Relaxed structures from a DFT study of interstitial H near the interface of Al2O3 on Al0.25Ga0.75N(0001)

They can include metastable forms and reference structures, such as a clean host or a free molecule. Learned potentials proposed many of the starting structures, and made any amorphous part.

A periodic cell (Al71Ga56H5N75O79, net moment 1 μB), relaxed in r2SCAN:
286
Lattice="11.4785 0 0 -0.4415 11.47 0 -0.3357 -0.4538 23.5157" pbc="T T T"
N 3.496 0.884 0.002
N 5.576 3.187 0.011
N 0.801 10.086 0.049
N 8.716 2.4 0.13
N 2.526 4.002 0.111
N 10.939 4.796 0.103
N 7.839 5.508 0.07
N 0.352 1.683 0.18
N 4.721 6.308 0.169
N 3.965 9.327 0.242
N 6.53 0.166 0.315
N 1.737 7.08 0.268
N 10.035 7.847 0.329
N 6.926 8.607 0.326
N 9.096 10.916 0.309
Al 5.169 1.468 0.726
Ga 2.178 2.178 0.72
Ga 10.472 3.004 0.747
Ga 7.346 3.716 0.693
Ga 4.316 4.473 0.755
Ga 1.215 5.254 0.803
Ga 9.576 6.001 0.829
Ga 6.525 6.741 0.841
Al 3.485 7.575 0.841
Ga 2.564 10.624 0.756
Ga 10.953 11.343 0.794
Al 8.278 0.724 0.879
Ga 0.36 8.351 0.856
Al 5.645 9.863 0.915
Ga 8.703 9.108 0.959
N 5.167 1.4 2.666
N 2.15 2.169 2.691
N 10.509 2.97 2.696
N 7.393 3.729 2.681
N 4.311 4.497 2.711
N 3.395 7.561 2.726
N 2.548 10.67 2.713
N 10.94 11.373 2.737
N 8.234 0.685 2.755
N 1.233 5.306 2.751
N 9.606 6.016 2.771
N 6.515 6.794 2.767
N 0.391 8.307 2.792
N 5.648 9.904 2.78
N 8.73 9.096 2.854
Al 3.439 0.934 3.335
Ga 5.631 3.2 3.323
Ga 2.543 3.976 3.34
Al 6.498 0.197 3.357
Ga 0.362 1.699 3.352
Ga 8.732 2.477 3.358
Ga 10.947 4.743 3.386
Ga 7.831 5.497 3.379
Ga 4.738 6.282 3.371
Al 1.68 7.044 3.376
Ga 10.074 7.804 3.406
Ga 6.947 8.585 3.426
Ga 3.855 9.365 3.365
Ga 0.802 10.119 3.396
Ga 9.163 10.905 3.413
N 6.521 0.184 5.25
N 3.404 0.895 5.251
N 0.31 1.722 5.311
N 8.783 2.477 5.314
N 5.643 3.216 5.278
N 2.544 3.976 5.293
N 10.926 4.703 5.343
N 7.81 5.543 5.325
N 4.791 6.315 5.321
N 1.663 7.035 5.272
N 10.036 7.836 5.348
N 3.834 9.386 5.309
N 0.823 10.128 5.342
N 6.987 8.562 5.37
N 9.17 10.842 5.358
Ga 8.284 0.684 5.938
Ga 5.172 1.433 5.908
Ga 2.096 2.192 5.944
Ga 7.413 3.73 5.926
Ga 4.317 4.504 5.897
Ga 9.607 6.022 5.932
Al 6.528 6.805 5.919
Ga 3.424 7.58 5.926
Ga 0.35 8.328 5.944
Al 8.735 9.087 5.94
Ga 5.629 9.871 5.923
Al 2.547 10.634 5.929
Ga 11.389 -0.08 5.968
Al 10.503 2.956 5.952
Ga 1.223 5.253 5.952
N 4.271 4.492 7.838
N 6.535 6.805 7.804
N 8.756 9.099 7.834
N 2.567 10.608 7.829
N -0.056 -0.05 7.927
N 8.286 0.707 7.895
N 5.16 1.447 7.859
N 2.058 2.228 7.926
N 10.497 2.901 7.864
N 7.441 3.696 7.879
N 1.254 5.223 7.93
N 9.62 6.009 7.873
N 3.431 7.623 7.877
N 0.35 8.316 7.893
N 5.584 9.877 7.871
Ga 5.631 3.234 8.446
Ga 4.758 6.297 8.414
Ga 6.964 8.617 8.439
Ga 6.503 0.194 8.505
Ga 3.396 0.922 8.512
Al 0.332 1.689 8.545
Al 8.75 2.447 8.473
Al 2.573 3.967 8.482
Ga 10.911 4.715 8.509
Ga 7.842 5.519 8.472
Ga 1.678 7.049 8.511
Ga 10.06 7.792 8.51
Al 3.855 9.379 8.473
Ga 0.81 10.095 8.54
Ga 9.196 10.886 8.505
N 4.768 6.276 10.335
N 8.779 2.465 10.36
N 5.609 3.268 10.387
N 2.657 3.977 10.395
N 7.816 5.531 10.423
N 6.941 8.694 10.375
N 3.856 9.415 10.372
N 6.465 0.205 10.471
N 3.372 0.889 10.486
N 0.305 1.682 10.499
N 10.879 4.691 10.486
N 1.692 7.025 10.489
N 10.063 7.757 10.46
N 0.853 10.045 10.51
N 9.217 10.884 10.455
Ga 7.409 3.713 10.929
Ga 1.236 5.195 10.892
Ga 6.505 6.86 10.945
Ga 5.127 1.512 11.033
Al 10.461 2.927 11.05
Al 4.386 4.56 10.983
Ga 3.493 7.595 10.966
Ga 8.75 9.106 10.995
Al 5.601 9.905 10.978
Ga 8.283 0.682 11.069
Ga 2.087 2.226 11.062
Ga 0.342 8.256 11.143
Al 2.555 10.601 11.113
Ga -0.057 -0.182 11.184
Ga 9.545 6.003 11.169
H 8.313 0.697 12.606
O 4.74 4.754 12.746
O 1.161 4.981 12.729
O 6.601 7.328 12.717
O 5.356 9.895 12.721
O 7.345 3.369 12.774
O 3.866 7.466 12.773
O 9.07 8.961 12.825
O 4.746 2.016 12.866
O 10.414 2.968 12.884
O 2.601 10.801 12.914
O 1.876 2.415 12.994
O 9.004 6.097 13.013
O -0.238 10.729 12.997
O 0.231 7.88 13.06
Al 8.161 7.638 13.537
Al 5.696 3.389 13.63
Al 0.528 3.543 13.666
Al 5.317 8.271 13.668
Al 8.774 2.841 13.754
Al 3.975 6.015 13.791
Al 0.828 6.37 13.779
Al 4.189 10.729 13.806
Al 10.581 9.2 13.93
Al 3.325 2.171 13.988
Al 1.15 11.17 14.188
O 8.685 1.277 14.641
O -0.369 5.363 14.614
O 2.396 6.169 14.659
O 6.964 8.545 14.742
O 5.541 0.385 14.825
O 4.137 3.557 14.843
Al 9.327 5.692 14.79
O 4.231 9.293 14.83
O 5.103 6.751 14.895
O 3.087 0.713 15.018
O 9.587 7.592 14.993
O 0.433 0.808 15.058
O 6.667 2.901 15.115
O 9.03 3.935 15.078
O 0.772 9.669 15.132
O 9.487 10.183 15.12
Al 10.166 0.438 15.26
Al 7.038 1.076 15.446
O 0.859 3.354 15.408
O 7.521 5.83 15.532
Al 8.008 9.525 15.822
Al 6.502 7.217 15.971
Al 7.495 4.125 16.195
Al -0.117 4.728 16.329
Al 4.499 0.752 16.352
Al 2.341 6.341 16.423
O 7.266 10.985 16.399
Al 4.007 9.036 16.507
Al 0.55 1.92 16.552
Al 4.35 3.868 16.583
O 2.509 8.093 16.739
O 10.308 1.258 16.794
O 9.743 5.692 16.83
Al 0.999 9.125 16.775
O 0.741 6.11 16.918
Al 9.648 7.478 16.889
O 7.98 8.163 16.979
O 6.143 1.301 17.063
O 3.82 2.274 17.133
O 5.927 4.423 17.243
O 5.277 7.941 17.157
O 3.277 5.126 17.299
O 10.824 8.766 17.3
O 3.943 10.647 17.288
O -0.229 3.394 17.549
O 8.469 3.695 17.709
Al 7.163 0.234 17.93
O 1.508 1.321 17.997
Al 9.597 2.366 17.954
O 1.583 9.8 18.375
Al 9.103 5.247 18.532
O 8.477 1.072 18.646
Al 3.265 2.232 18.809
Al 4.992 7.542 18.833
O 9.72 7.14 18.878
Al 10.3 9.192 18.976
Al 1.527 -0.086 19.104
Al 5.885 4.541 19.06
O 5.918 10.578 19.058
O 2.093 3.587 19.199
Al 2.909 5.207 19.239
O 8.698 9.985 19.195
Al 4.083 10.561 19.201
O -0.628 10.914 19.182
Al 0.266 3.355 19.331
O 4.637 5.915 19.314
O 3.765 8.715 19.271
O 1.691 6.561 19.369
O 3.412 0.523 19.453
O 10.536 2.056 19.493
O 4.781 3.194 19.527
O 10.644 4.847 19.481
O 7.509 5.305 19.515
H 7.19 6.999 19.506
O 6.621 7.828 19.502
Al 1.951 8.36 19.533
Al 9.844 0.376 19.56
Al -0.18 6.571 19.693
Al 7.149 9.501 19.669
O 0.135 8.424 19.969
O 1.595 -0.353 21.01
O 6.698 1.982 21.184
O 0.536 3.534 21.208
O 3.056 5.036 21.165
O 4.001 10.537 21.17
O 9.242 0.492 21.27
O 2.081 8.585 21.343
O 3.389 2.202 21.409
Al 5.213 2.839 21.416
O 8.899 3.783 21.436
O 5.815 4.68 21.372
O 10.789 6.282 21.449
O 7.211 9.565 21.434
Al 3.186 0.376 21.549
O 4.932 7.596 21.548
Al 7.583 5.058 21.586
O 7.975 6.881 21.608
O 10.003 9.189 21.602
Al 0.486 9.512 21.63
Al 10.577 4.46 21.713
Al 8.311 2.027 21.753
Al 2.23 3.558 21.752
Al 4.489 5.824 21.817
Al 3.703 8.936 21.898
Al 9.628 7.465 22.024
Al 6.635 7.998 22.027
Al 8.717 10.367 22.01
H 0.014 1.21 22.673
H 6.202 -0.308 22.804
H 1.369 6.649 22.762

A periodic cell (Al71Ga56H5N75O79, charge -1), relaxed in r2SCAN:
286
Lattice="11.4785 0 0 -0.4415 11.47 0 -0.3357 -0.4538 23.5157" pbc="T T T"
N 3.493 0.891 0.012
N 5.578 3.177 0.063
N 2.53 3.998 0.125
N 10.953 4.795 0.118
N 7.848 5.494 0.088
N 0.801 10.089 0.058
N 0.356 1.683 0.201
N 8.722 2.397 0.164
N 4.705 6.291 0.22
N 6.925 8.595 0.195
N 6.535 0.164 0.324
N 1.735 7.082 0.283
N 10.04 7.843 0.333
N 3.946 9.333 0.257
N 9.115 10.922 0.331
Al 5.174 1.46 0.728
Ga 2.183 2.178 0.719
Ga 10.474 3.008 0.749
Ga 7.346 3.72 0.693
Ga 2.566 10.626 0.749
Ga 4.324 4.466 0.769
Ga 1.222 5.254 0.804
Ga 9.572 5.999 0.813
Ga 6.536 6.764 0.779
Al 3.486 7.578 0.847
Ga 0.353 8.353 0.849
Ga 10.957 11.337 0.801
Al 8.283 0.717 0.883
Ga 8.665 9.092 0.9
Al 5.664 9.834 0.859
N 5.166 1.39 2.68
N 2.149 2.168 2.701
N 10.512 2.969 2.708
N 7.395 3.725 2.7
N 4.31 4.49 2.736
N 6.519 6.798 2.743
N 3.392 7.561 2.738
N 2.546 10.669 2.72
N 8.236 0.681 2.765
N 1.236 5.304 2.761
N 9.61 6.013 2.772
N 0.39 8.306 2.795
N 8.722 9.09 2.821
N 5.656 9.892 2.751
N 10.945 11.37 2.75
Al 6.498 0.182 3.342
Al 3.438 0.93 3.336
Ga 5.633 3.192 3.32
Ga 2.543 3.975 3.343
Ga 3.864 9.366 3.346
Ga 0.362 1.697 3.352
Ga 8.731 2.474 3.355
Ga 10.947 4.746 3.381
Ga 7.828 5.502 3.359
Ga 4.747 6.284 3.352
Al 1.678 7.045 3.376
Ga 10.066 7.806 3.383
Ga 6.948 8.578 3.405
Ga 0.805 10.115 3.395
Ga 9.161 10.89 3.392
N 6.517 0.176 5.244
N 3.4 0.894 5.256
N 0.308 1.719 5.314
N 8.78 2.473 5.317
N 5.64 3.213 5.283
N 2.538 3.975 5.3
N 10.924 4.704 5.345
N 7.807 5.544 5.317
N 4.791 6.314 5.313
N 1.661 7.034 5.277
N 10.031 7.837 5.337
N 3.835 9.386 5.301
N 0.822 10.124 5.345
N 9.168 10.835 5.348
N 6.986 8.56 5.36
Ga 8.282 0.677 5.927
Ga 5.171 1.428 5.901
Ga 2.093 2.19 5.945
Al 10.501 2.956 5.949
Ga 7.412 3.732 5.918
Ga 4.315 4.506 5.89
Ga 9.602 6.024 5.923
Al 6.526 6.804 5.912
Ga 3.425 7.579 5.919
Ga 0.343 8.324 5.94
Al 8.73 9.083 5.934
Ga 5.629 9.864 5.918
Al 2.547 10.629 5.926
Ga 11.385 -0.085 5.962
Ga 1.218 5.254 5.954
N 4.265 4.496 7.832
N 6.529 6.805 7.801
N 8.749 9.093 7.831
N 2.565 10.603 7.827
N -0.063 -0.054 7.922
N 8.283 0.701 7.886
N 5.157 1.444 7.852
N 2.052 2.227 7.923
N 10.495 2.902 7.859
N 7.437 3.698 7.873
N 1.248 5.225 7.931
N 9.615 6.011 7.866
N 3.43 7.621 7.872
N 0.345 8.312 7.89
N 5.582 9.87 7.867
Ga 5.624 3.236 8.438
Ga 4.755 6.298 8.425
Ga 6.498 0.188 8.502
Ga 3.39 0.921 8.507
Al 0.325 1.686 8.546
Al 8.746 2.444 8.463
Al 2.569 3.969 8.482
Ga 10.903 4.718 8.511
Ga 7.838 5.525 8.474
Ga 1.679 7.053 8.517
Ga 10.055 7.791 8.517
Ga 6.96 8.612 8.453
Al 3.854 9.374 8.48
Ga 0.803 10.092 8.539
Ga 9.19 10.877 8.51
N 8.774 2.459 10.345
N 4.764 6.277 10.343
N 5.598 3.273 10.372
N 2.65 3.979 10.391
N 7.81 5.539 10.42
N 6.934 8.688 10.386
N 3.852 9.411 10.377
N 6.452 0.199 10.459
N 3.36 0.891 10.471
N 0.294 1.677 10.493
N 10.871 4.693 10.48
N 1.696 7.03 10.49
N 10.061 7.758 10.462
N 0.845 10.043 10.501
N 9.206 10.872 10.456
Ga 7.405 3.715 10.907
Ga 1.231 5.2 10.895
Ga 5.118 1.513 11.017
Al 4.379 4.562 10.999
Ga 6.498 6.859 10.986
Ga 3.498 7.596 11.004
Ga 8.739 9.095 11.029
Al 5.595 9.9 11.002
Ga 8.271 0.679 11.068
Ga 2.074 2.229 11.065
Al 10.45 2.927 11.055
Al 2.546 10.602 11.106
Ga -0.069 -0.191 11.195
Ga 9.538 6.009 11.191
Ga 0.339 8.256 11.158
H 8.283 0.671 12.599
O 7.334 3.37 12.729
O 1.157 4.991 12.72
O 5.358 9.901 12.739
O 4.721 2.024 12.826
O 4.742 4.765 12.76
O 6.581 7.315 12.754
O 3.892 7.473 12.802
O 9.042 8.925 12.845
O 10.391 2.977 12.873
O 2.582 10.804 12.893
O 1.852 2.43 12.977
O 9.011 6.097 13.013
O -0.256 10.707 12.992
O 0.241 7.873 13.052
Al 5.689 3.378 13.615
Al 8.126 7.612 13.613
Al 0.491 3.575 13.682
Al 8.733 2.85 13.764
Al 4.015 6.038 13.838
Al 0.843 6.371 13.792
Al 5.34 8.286 13.768
Al 4.167 10.742 13.801
Al 3.301 2.163 13.966
Al 10.55 9.166 13.972
Al 1.124 11.157 14.194
O 8.683 1.262 14.6
O -0.354 5.332 14.595
O 2.411 6.161 14.653
O 5.522 0.412 14.8
O 4.146 3.504 14.833
Al 9.344 5.694 14.805
O 6.961 8.54 14.79
O 4.179 9.324 14.824
O 3.068 0.708 14.987
O 6.731 2.897 15.03
O 5.086 6.764 15.008
O 9.651 7.597 14.986
O 0.418 0.803 15.055
O 9.054 3.937 15.068
O 0.746 9.659 15.138
O 9.461 10.192 15.122
Al 10.15 0.445 15.262
Al 7.032 1.08 15.422
O 0.867 3.348 15.408
O 7.553 5.863 15.459
Al 7.974 9.56 15.85
Al 7.495 4.145 16.156
Al 6.522 7.186 16.214
Al 4.477 0.789 16.344
Al -0.107 4.745 16.341
Al 2.371 6.374 16.42
O 7.258 11.043 16.407
Al 3.972 9.13 16.519
Al 0.542 1.924 16.559
Al 4.307 3.844 16.572
O 2.506 8.124 16.728
O 10.286 1.3 16.776
O 9.759 5.709 16.828
Al 0.992 9.135 16.795
O 0.752 6.151 16.863
Al 9.677 7.494 16.898
O 6.122 1.356 17.013
O 8.061 8.232 16.999
O 3.763 2.27 17.148
O 5.915 4.261 17.162
O 5.334 8.282 17.159
O 3.28 5.133 17.287
O 10.827 8.788 17.329
O 3.873 10.73 17.289
O -0.206 3.418 17.557
O 8.483 3.73 17.66
H 6.463 6.436 17.785
Al 7.132 0.322 17.928
O 1.467 1.308 17.997
Al 9.592 2.402 17.956
O 1.587 9.813 18.39
Al 9.06 5.271 18.567
O 8.467 1.122 18.655
Al 5.216 7.526 18.76
Al 3.316 2.259 18.86
Al 5.908 4.62 18.939
O 9.729 7.13 18.891
Al 10.253 9.195 19.002
Al 1.509 -0.08 19.11
O 5.873 10.748 19.089
O 2.114 3.595 19.222
O 8.662 10.039 19.247
Al 4.061 10.537 19.196
O -0.645 10.915 19.201
Al 0.278 3.358 19.335
Al 2.931 5.235 19.259
O 4.629 5.933 19.327
O 3.785 8.686 19.252
O 1.675 6.555 19.36
O 3.396 0.537 19.49
O 10.54 2.068 19.483
O 4.819 3.236 19.523
O 10.637 4.844 19.512
Al 1.989 8.352 19.525
Al 9.83 0.393 19.562
O 7.535 5.072 19.622
Al -0.178 6.58 19.708
Al 7.069 9.646 19.742
O 6.477 8.051 19.838
O 0.13 8.435 19.968
O 1.58 -0.343 21.03
O 6.707 1.986 21.24
O 0.543 3.513 21.224
O 3.025 5.05 21.194
O 3.979 10.523 21.19
O 9.292 0.533 21.3
O 3.416 2.219 21.416
Al 5.237 2.883 21.388
O 2.056 8.576 21.351
Al 3.191 0.379 21.53
O 8.932 3.757 21.5
O 5.782 4.68 21.491
Al 7.575 5.034 21.517
O 10.819 6.288 21.474
O 7.209 9.701 21.52
O 8.007 6.837 21.616
O 10.006 9.188 21.622
Al 0.477 9.506 21.611
Al 10.587 4.461 21.704
O 4.829 7.554 21.651
Al 6.613 7.997 21.743
Al 8.328 2.035 21.778
Al 2.236 3.558 21.754
Al 4.462 5.82 21.853
Al 3.681 8.912 21.892
Al 9.617 7.452 22.018
Al 8.739 10.395 22.023
H 0.015 1.206 22.694
H 6.23 -0.309 22.814
H 1.367 6.65 22.778

A periodic cell (Al71Ga56H5N75O79, charge -1), relaxed in r2SCAN:
286
Lattice="11.4785 0 0 -0.4415 11.47 0 -0.3357 -0.4538 23.5157" pbc="T T T"
N 3.475 0.873 0.011
N 5.561 3.167 0.041
N 0.787 10.065 0.047
N 2.523 3.988 0.122
N 10.946 4.745 0.13
N 7.819 5.473 0.093
N 0.343 1.654 0.191
N 8.69 2.352 0.163
N 4.711 6.276 0.185
N 6.888 8.597 0.206
N 6.512 0.146 0.328
N 1.726 7.055 0.284
N 10.029 7.811 0.318
N 3.926 9.317 0.259
N 9.105 10.887 0.323
Al 5.158 1.446 0.718
Ga 2.164 2.168 0.709
Ga 10.451 2.974 0.725
Ga 7.336 3.696 0.68
Ga 2.539 10.609 0.747
Ga 4.312 4.457 0.756
Ga 1.2 5.228 0.798
Ga 9.569 5.965 0.782
Ga 6.531 6.754 0.771
Al 3.472 7.551 0.827
Ga 0.335 8.324 0.829
Ga 10.944 11.31 0.79
Al 8.267 0.679 0.88
Ga 8.66 9.054 0.877
Al 5.639 9.827 0.872
N 5.153 1.38 2.672
N 2.137 2.155 2.694
N 10.497 2.945 2.699
N 7.382 3.706 2.692
N 4.301 4.479 2.725
N 6.507 6.785 2.737
N 3.385 7.543 2.725
N 2.533 10.655 2.717
N 10.934 11.353 2.743
N 8.224 0.656 2.764
N 1.225 5.285 2.762
N 9.599 5.993 2.763
N 0.379 8.29 2.786
N 8.711 9.069 2.808
N 5.638 9.881 2.759
Al 6.484 0.171 3.338
Al 3.425 0.919 3.326
Ga 0.348 1.681 3.34
Ga 8.72 2.454 3.342
Ga 5.623 3.181 3.312
Ga 2.533 3.961 3.333
Ga 7.82 5.486 3.343
Ga 4.739 6.271 3.344
Ga 3.847 9.348 3.339
Ga 10.933 4.724 3.363
Al 1.667 7.028 3.361
Ga 10.055 7.784 3.365
Ga 6.939 8.565 3.394
Ga 0.791 10.096 3.384
Ga 9.151 10.867 3.38
N 6.507 0.17 5.242
N 3.393 0.885 5.25
N 0.302 1.709 5.308
N 8.773 2.462 5.311
N 5.632 3.204 5.278
N 2.534 3.964 5.294
N 10.917 4.69 5.337
N 7.799 5.532 5.309
N 4.784 6.304 5.309
N 1.654 7.024 5.268
N 10.024 7.825 5.328
N 3.825 9.375 5.297
N 0.814 10.115 5.338
N 9.162 10.825 5.341
N 6.978 8.552 5.354
Ga 8.275 0.668 5.916
Ga 5.162 1.42 5.895
Ga 2.086 2.18 5.936
Al 10.494 2.945 5.939
Ga 7.406 3.722 5.907
Ga 4.309 4.497 5.883
Ga 1.211 5.242 5.937
Ga 9.596 6.012 5.907
Al 6.521 6.795 5.9
Ga 3.417 7.57 5.907
Ga 0.335 8.314 5.925
Al 8.725 9.073 5.92
Ga 5.621 9.856 5.904
Al 2.539 10.621 5.917
Ga 11.379 -0.093 5.951
N 4.263 4.49 7.829
N 6.527 6.801 7.793
N 8.747 9.091 7.821
N 2.56 10.602 7.822
N -0.064 -0.056 7.915
N 8.278 0.699 7.881
N 5.152 1.441 7.851
N 2.051 2.222 7.921
N 10.492 2.896 7.856
N 7.434 3.692 7.868
N 1.245 5.219 7.922
N 9.612 6.004 7.857
N 3.426 7.618 7.865
N 0.342 8.309 7.88
N 5.577 9.869 7.857
Ga 5.623 3.231 8.434
Ga 4.753 6.294 8.408
Ga 6.956 8.613 8.432
Ga 6.495 0.187 8.494
Ga 3.388 0.918 8.508
Al 0.325 1.683 8.538
Al 8.743 2.441 8.459
Al 2.567 3.964 8.474
Ga 10.901 4.713 8.498
Ga 7.835 5.517 8.46
Ga 1.673 7.047 8.498
Ga 10.052 7.786 8.498
Al 3.85 9.373 8.465
Ga 0.801 10.089 8.529
Ga 9.188 10.878 8.492
N 8.775 2.463 10.347
N 4.766 6.279 10.331
N 5.601 3.271 10.373
N 2.651 3.98 10.388
N 7.809 5.536 10.413
N 10.058 7.757 10.448
N 6.934 8.699 10.369
N 3.851 9.415 10.364
N 9.211 10.883 10.44
N 6.454 0.206 10.457
N 3.363 0.891 10.482
N 0.301 1.683 10.492
N 10.873 4.695 10.474
N 1.691 7.029 10.475
N 0.847 10.044 10.498
Ga 7.404 3.714 10.913
Ga 1.232 5.201 10.887
Ga 5.12 1.516 11.029
Al 10.455 2.93 11.047
Al 4.381 4.563 10.984
Ga 6.502 6.866 10.957
Ga 3.492 7.598 10.97
Ga 8.745 9.107 10.995
Al 5.591 9.909 10.986
Ga 8.274 0.68 11.062
Ga 2.081 2.232 11.07
Ga 0.336 8.256 11.14
Al 2.55 10.599 11.111
Ga -0.064 -0.183 11.179
Ga 9.537 6.008 11.171
H 8.296 0.67 12.595
O 7.341 3.375 12.749
O 4.743 4.77 12.745
O 1.169 5.004 12.718
O 6.606 7.354 12.72
O 5.336 9.916 12.726
O 4.737 2.039 12.849
O 3.877 7.486 12.773
O 9.076 8.967 12.816
O 10.406 2.987 12.872
O 2.592 10.79 12.905
O 1.873 2.442 12.994
O 9.005 6.111 13.004
O 0.24 7.882 13.042
O -0.244 10.744 12.984
Al 5.699 3.401 13.633
Al 8.166 7.655 13.556
Al 0.508 3.586 13.678
Al 5.327 8.302 13.697
Al 8.761 2.868 13.758
Al 3.996 6.04 13.8
Al 0.845 6.385 13.788
Al 4.17 10.751 13.837
Al 10.582 9.204 13.949
Al 3.325 2.189 13.993
Al 1.144 11.172 14.182
O 8.697 1.289 14.61
O -0.358 5.352 14.588
O 2.416 6.175 14.653
O 5.562 0.416 14.813
Al 9.339 5.712 14.797
O 6.975 8.575 14.751
O 4.164 3.555 14.853
O 5.118 6.78 14.903
O 4.251 9.318 14.865
O 3.114 0.701 14.986
O 9.611 7.608 14.976
O 0.449 0.813 15.066
O 6.707 2.933 15.086
O 9.042 3.962 15.064
O 0.748 9.658 15.1
O 9.477 10.21 15.111
Al 10.175 0.464 15.261
Al 7.06 1.101 15.437
O 0.859 3.367 15.41
O 7.532 5.857 15.519
Al 8.009 9.56 15.85
Al 6.52 7.243 16.008
Al 7.51 4.152 16.206
Al -0.113 4.757 16.338
Al 4.528 0.778 16.358
Al 2.365 6.37 16.428
O 7.282 11.033 16.419
Al 0.559 1.95 16.568
Al 4.378 3.883 16.607
Al 4.032 9.053 16.561
O 2.517 8.123 16.709
O 10.308 1.33 16.767
O 9.755 5.71 16.821
O 0.738 6.174 16.848
Al 0.989 9.138 16.76
Al 9.664 7.49 16.905
O 6.169 1.371 17.031
O 7.997 8.172 16.97
O 3.827 2.286 17.135
O 5.31 7.951 17.201
O 5.954 4.439 17.263
O 3.283 5.134 17.288
O 10.802 8.811 17.274
O 3.973 10.689 17.287
O -0.195 3.452 17.58
O 8.509 3.723 17.678
Al 7.173 0.326 17.942
O 1.527 1.332 17.977
Al 9.627 2.407 17.977
O 1.592 9.849 18.315
Al 9.093 5.278 18.574
O 8.5 1.133 18.668
Al 3.266 2.248 18.819
O 9.763 7.153 18.864
Al 5.062 7.599 18.926
Al 10.257 9.208 18.969
Al 1.509 -0.076 19.088
Al 5.92 4.565 19.12
O 5.893 10.763 19.09
O -0.643 10.928 19.14
O 2.103 3.61 19.211
O 3.746 8.76 19.218
O 8.662 10.031 19.2
Al 4.087 10.596 19.218
Al 2.941 5.233 19.25
O 4.663 5.935 19.316
O 1.733 6.596 19.301
Al 0.27 3.396 19.38
O 3.394 0.538 19.471
O 10.602 2.048 19.472
O 4.794 3.192 19.529
Al 1.965 8.404 19.493
Al 9.856 0.396 19.576
O 10.617 4.882 19.56
O 7.572 5.166 19.582
Al -0.115 6.622 19.702
Al 7.085 9.657 19.74
O 6.452 8.082 19.785
O 0.159 8.49 19.883
O 1.565 -0.365 21.002
O 0.519 3.566 21.231
O 3.06 5.034 21.168
O 3.965 10.522 21.188
O 9.3 0.469 21.294
O 6.615 1.813 21.255
O 2.046 8.58 21.322
O 3.373 2.203 21.422
Al 5.218 2.82 21.416
O 8.887 3.538 21.394
O 5.844 4.647 21.382
Al 3.158 0.371 21.539
Al 7.713 5.068 21.549
O -0.358 6.442 21.456
O 7.174 9.738 21.509
O 7.904 6.967 21.578
O 4.793 7.561 21.592
O 10.004 9.122 21.589
Al 0.443 9.463 21.596
Al 10.493 4.506 21.694
Al 8.258 1.926 21.763
Al 2.213 3.568 21.752
Al 4.505 5.792 21.826
Al 6.563 8.057 21.762
Al 3.645 8.917 21.91
Al 9.625 7.294 21.98
Al 8.752 10.328 22.015
H 9.279 5.54 22.059
H -0.004 1.181 22.684
H 6.215 -0.32 22.817
H 1.303 6.614 22.779
